First-principles data

a-InGaZnO (In:Ga:Zn = 1:4:1), Ga atom (neighbours O at 1.86, 1.95, 2.00, 2.05, 2.08 and 2.10 Å; nearest metal Zn at 2.82 Å; 4.76 Å from the defect) at an O vacancy (charge +1; the missing O was bonded to 1 In and 2 Ga; nearest metals Ga at 1.8 Å, Ga at 2.0 Å, In at 3.1 Å, Ga at 3.2 Å and Zn at 3.3 Å) / r2SCAN (remark: not checked against measurements; a learned potential made the glass; this method's Ga and In couplings were 30 to 70% too small in two measured radicals; the isotropic part lacks core polarization; this form is never the stable one in HSE06) / isotropic ⁶⁹Ga hyperfine coupling: 86.9 MHz / principal ⁶⁹Ga hyperfine value (smallest in size): 84.6 MHz / principal ⁶⁹Ga hyperfine value (middle in size): 84.7 MHz / principal ⁶⁹Ga hyperfine value (largest in size): 91.5 MHz
a-InGaZnO (In:Ga:Zn = 2:3:1), metal with the most spin at an O vacancy (charge +1) / r2SCAN (remark: not checked against measurements; a learned potential made the glass; this method's Ga and In couplings were 30 to 70% too small in two measured radicals; the isotropic part lacks core polarization; such forms are almost never the stable ones; some sites may ionize in a larger cell) / isotropic ⁶⁹Ga hyperfine coupling (highest of 16 sites where that is Ga): 2655 MHz / scatter (1σ) of the isotropic ⁶⁹Ga hyperfine coupling (over 16 sites where that is Ga): 624 MHz
amorphous InGaO_x (In/Ga = 1/5), Ga atom (neighbours O at 1.88, 1.90 and 1.92 Å; nearest metal Ga at 3.08 Å; 1.9 Å from the defect) with the most spin in its sphere at an O vacancy holding one H (charge 0; as H on metal; the missing O was bonded to 1 In and 3 Ga; nearest metals Ga at 1.9 Å, Ga at 2.1 Å, In at 2.3 Å, Ga at 2.3 Å and In at 3.5 Å) / r2SCAN (remark: not checked against measurements; a learned potential made the glass; it may ionize in a larger cell; this method's Ga and In couplings were 30 to 70% too small in two measured radicals; the isotropic part lacks core polarization; this form is never the stable one in HSE06) / isotropic ⁶⁹Ga hyperfine coupling: 3268 MHz / principal ⁶⁹Ga hyperfine value (smallest in size): 3205 MHz / principal ⁶⁹Ga hyperfine value (middle in size): 3207 MHz / principal ⁶⁹Ga hyperfine value (largest in size): 3393 MHz
underdense amorphous InGaZnO<sub>4</sub> of density 5.24 g/cm³, Ga atom (neighbours O at 1.82, 1.84, 1.87 and 1.89 Å; nearest metal Ga at 3.14 Å; 4.43 Å from the defect) at an O vacancy (charge +1; the missing O was bonded to 1 In, 1 Ga and 1 Zn; nearest metals Ga at 1.6 Å, Zn at 2.4 Å, In at 3.3 Å, Zn at 3.3 Å and Zn at 3.4 Å) / HSE06 on r2SCAN geometries (remark: not checked against measurements; a learned potential made the glass; this method's Ga and In couplings were 30 to 70% too small in two measured radicals; the isotropic part lacks core polarization; this form is never the stable one in HSE06) / isotropic ⁶⁹Ga hyperfine coupling: 77.3 MHz / principal ⁶⁹Ga hyperfine value (smallest in size): 74.0 MHz / principal ⁶⁹Ga hyperfine value (middle in size): 74.5 MHz / principal ⁶⁹Ga hyperfine value (largest in size): 83.3 MHz
Ga<sub>2</sub>O<sub>3</sub> in the amorphous state, Ga atom (neighbours O at 1.90, 1.93, 1.94, 1.98 and 2.01 Å; nearest metal Ga at 2.81 Å; 5.56 Å from the defect) at interstitial H (charge 0; as a hydroxyl; nearest metals Ga at 2.4 Å, Ga at 2.6 Å, Ga at 2.6 Å, Ga at 3.2 Å and Ga at 3.2 Å) / r2SCAN (remark: not checked against measurements; a learned potential made the glass; this method's Ga and In couplings were 30 to 70% too small in two measured radicals; the isotropic part lacks core polarization; this form is never the stable one in HSE06) / isotropic ⁶⁹Ga hyperfine coupling: 93.3 MHz / principal ⁶⁹Ga hyperfine value (smallest in size): 91.4 MHz / principal ⁶⁹Ga hyperfine value (middle in size): 91.7 MHz / principal ⁶⁹Ga hyperfine value (largest in size): 96.8 MHz
amorphous GaZnO_x (Ga/Zn = 1/5), Ga atom (neighbours O at 1.87, 1.95 and 1.97 Å; H at 1.77 Å; nearest metal Zn at 2.71 Å; 1.63 Å from the defect) with the most spin in its sphere at an O vacancy holding one H (charge 0; as H on metal; the missing O was bonded to 1 Ga and 3 Zn; nearest metals Ga at 1.6 Å, Zn at 2.0 Å, Zn at 2.1 Å, Zn at 2.8 Å and Ga at 3.2 Å) / LAK on r2SCAN geometries (remark: not checked against measurements; a learned potential made the glass; the isotropic part lacks core polarization; this form is never the stable one in HSE06) / isotropic ⁶⁹Ga hyperfine coupling: 1202 MHz / principal ⁶⁹Ga hyperfine value (smallest in size): 1142 MHz / principal ⁶⁹Ga hyperfine value (middle in size): 1151 MHz / principal ⁶⁹Ga hyperfine value (largest in size): 1313 MHz
amorphous InGaO_x (In/Ga = 1/1), Ga atom (neighbours O at 1.81, 1.85 and 1.94 Å; nearest metal Ga at 2.97 Å; 1.79 Å from the defect) with the most spin in its sphere at an O vacancy holding two H (charge +1; as H2; the missing O was bonded to 1 In and 2 Ga; nearest metals Ga at 1.8 Å, In at 2.1 Å, Ga at 3.0 Å, Ga at 3.0 Å and Ga at 3.2 Å) / LAK on r2SCAN geometries (remark: not checked against measurements; a learned potential made the glass; it may ionize in a larger cell; the isotropic part lacks core polarization; this form is never the stable one in HSE06) / isotropic ⁶⁹Ga hyperfine coupling: 1948 MHz / principal ⁶⁹Ga hyperfine value (smallest in size): 1885 MHz / principal ⁶⁹Ga hyperfine value (middle in size): 1887 MHz / principal ⁶⁹Ga hyperfine value (largest in size): 2071 MHz
amorphous GaZnO_x (Ga/Zn = 2/1), Ga atom (neighbours O at 1.82, 1.84 and 1.85 Å; nearest metal Ga at 2.75 Å; 1.92 Å from the defect) with the most spin in its sphere at an O vacancy holding one H (charge 0; as H on metal; the missing O was bonded to 3 Ga; nearest metals Ga at 1.6 Å, Ga at 1.9 Å, Ga at 2.1 Å, Ga at 3.6 Å and Ga at 3.6 Å) / r2SCAN (remark: not checked against measurements; a learned potential made the glass; this method's Ga and In couplings were 30 to 70% too small in two measured radicals; the isotropic part lacks core polarization; this form is never the stable one in HSE06) / isotropic ⁶⁹Ga hyperfine coupling: 1329 MHz / principal ⁶⁹Ga hyperfine value (smallest in size): 1268 MHz / principal ⁶⁹Ga hyperfine value (middle in size): 1269 MHz / principal ⁶⁹Ga hyperfine value (largest in size): 1450 MHz
amorphous InGaO_x (In/Ga = 1/2), Ga atom (neighbours O at 1.88, 1.94, 2.11 and 2.12 Å; nearest metal Ga at 2.87 Å; 1.88 Å from the defect) with the most spin in its sphere at an O vacancy (charge +1; the missing O was bonded to 2 In and 1 Ga; nearest metals Ga at 1.9 Å, In at 2.7 Å, Ga at 3.0 Å, Ga at 3.2 Å and In at 3.2 Å) / HSE06 on r2SCAN geometries (remark: not checked against measurements; a learned potential made the glass; it may ionize in a larger cell; this method's Ga and In couplings were 30 to 70% too small in two measured radicals; the isotropic part lacks core polarization; this form is never the stable one in HSE06) / isotropic ⁶⁹Ga hyperfine coupling: 4036 MHz / principal ⁶⁹Ga hyperfine value (smallest in size): 3963 MHz / principal ⁶⁹Ga hyperfine value (middle in size): 3968 MHz / principal ⁶⁹Ga hyperfine value (largest in size): 4178 MHz
amorphous GaZnO_x (Ga/Zn = 5/1), Ga atom (neighbours O at 1.86, 1.89, 1.93, 1.98 and 2.14 Å; nearest metal Ga at 2.73 Å; 2.39 Å from the defect) at an O vacancy holding two H (charge +1; as two H on metals; the missing O was bonded to 2 Ga and 2 Zn; nearest metals Ga at 2.0 Å, Zn at 2.0 Å, Zn at 2.3 Å, Ga at 2.4 Å and Ga at 3.3 Å) / r2SCAN (remark: a learned potential made the glass; this method's Ga and In couplings were 30 to 70% too small in two measured radicals; the isotropic part lacks core polarization; this form is never the stable one in HSE06) / isotropic ⁶⁹Ga hyperfine coupling: -54.4 MHz / principal ⁶⁹Ga hyperfine value (smallest in size): -53.2 MHz / principal ⁶⁹Ga hyperfine value (middle in size): -53.9 MHz / principal ⁶⁹Ga hyperfine value (largest in size): -56.0 MHz
amorphous GaZnO_x (Ga/Zn = 1/1), Ga atom (neighbours O at 1.80, 1.83, 1.91 and 1.96 Å; nearest metal Zn at 2.83 Å; 3.11 Å from the defect) at an O vacancy (charge +1; the missing O was bonded to 1 Ga and 3 Zn; nearest metals Zn at 1.6 Å, Zn at 1.7 Å, Zn at 2.4 Å, Ga at 3.1 Å and Ga at 3.3 Å) / HSE06 on r2SCAN geometries (remark: not checked against measurements; a learned potential made the glass; this method's Ga and In couplings were 30 to 70% too small in two measured radicals; the isotropic part lacks core polarization; this form is never the stable one in HSE06) / isotropic ⁶⁹Ga hyperfine coupling: 37.4 MHz / principal ⁶⁹Ga hyperfine value (smallest in size): 36.7 MHz / principal ⁶⁹Ga hyperfine value (middle in size): 36.9 MHz / principal ⁶⁹Ga hyperfine value (largest in size): 38.5 MHz
a-InGaZnO (In:Ga:Zn = 1:3:2), Ga atom (neighbours O at 1.81, 1.82, 1.89 and 1.93 Å; nearest metal Ga at 2.98 Å; 4.7 Å from the defect) at an O vacancy (charge +1; the missing O was bonded to 2 Ga and 1 Zn; nearest metals Ga at 1.8 Å, Ga at 1.9 Å, Zn at 2.7 Å, Ga at 3.5 Å and Zn at 3.6 Å) / r2SCAN (remark: not checked against measurements; a learned potential made the glass; this method's Ga and In couplings were 30 to 70% too small in two measured radicals; the isotropic part lacks core polarization; this form is never the stable one in HSE06) / isotropic ⁶⁹Ga hyperfine coupling: 27.4 MHz / principal ⁶⁹Ga hyperfine value (smallest in size): 25.2 MHz / principal ⁶⁹Ga hyperfine value (middle in size): 25.8 MHz / principal ⁶⁹Ga hyperfine value (largest in size): 31.2 MHz
amorphous InGaO_x (In/Ga = 3/1), Ga atom (neighbours O at 1.83, 1.89, 1.89 and 2.06 Å; nearest metal In at 2.96 Å; 1.69 Å from the defect) at an O vacancy (charge +1; the missing O was bonded to 3 In and 1 Ga; nearest metals Ga at 1.7 Å, In at 1.9 Å, In at 2.4 Å, In at 3.2 Å and Ga at 3.4 Å) / r2SCAN (remark: not checked against measurements; a learned potential made the glass; it may ionize in a larger cell; this method's Ga and In couplings were 30 to 70% too small in two measured radicals; the isotropic part lacks core polarization; this form is never the stable one in HSE06) / isotropic ⁶⁹Ga hyperfine coupling: 789 MHz / principal ⁶⁹Ga hyperfine value (smallest in size): 756 MHz / principal ⁶⁹Ga hyperfine value (middle in size): 758 MHz / principal ⁶⁹Ga hyperfine value (largest in size): 852 MHz
a-InGaZnO (In:Ga:Zn = 3:2:1), Ga atom (neighbours O at 1.84, 1.87 and 1.87 Å; nearest metal Ga at 3.17 Å; 1.9 Å from the defect) with the most spin in its sphere at an O vacancy (charge +1; the missing O was bonded to 1 In, 1 Ga and 1 Zn; nearest metals Ga at 1.9 Å, Zn at 2.5 Å, In at 2.6 Å, In at 3.1 Å and Ga at 3.4 Å) / r2SCAN (remark: not checked against measurements; a learned potential made the glass; it may ionize in a larger cell; this method's Ga and In couplings were 30 to 70% too small in two measured radicals; the isotropic part lacks core polarization; this form is never the stable one in HSE06) / isotropic ⁶⁹Ga hyperfine coupling: 2493 MHz / principal ⁶⁹Ga hyperfine value (smallest in size): 2423 MHz / principal ⁶⁹Ga hyperfine value (middle in size): 2424 MHz / principal ⁶⁹Ga hyperfine value (largest in size): 2631 MHz
a-InGaZnO (In:Ga:Zn = 1:1:2), Ga atom (neighbours O at 1.81, 1.83 and 1.84 Å; nearest metal Ga at 3.16 Å; 1.81 Å from the defect) with the most spin in its sphere at an O vacancy (charge +1; the missing O was bonded to 1 Ga and 3 Zn; nearest metals Ga at 1.8 Å, Zn at 2.1 Å, Zn at 2.2 Å, Zn at 2.2 Å and In at 2.9 Å) / HSE06 on r2SCAN geometries (remark: not checked against measurements; a learned potential made the glass; it may ionize in a larger cell; this method's Ga and In couplings were 30 to 70% too small in two measured radicals; the isotropic part lacks core polarization; this form is never the stable one in HSE06) / isotropic ⁶⁹Ga hyperfine coupling: 968 MHz / principal ⁶⁹Ga hyperfine value (smallest in size): 921 MHz / principal ⁶⁹Ga hyperfine value (middle in size): 925 MHz / principal ⁶⁹Ga hyperfine value (largest in size): 1059 MHz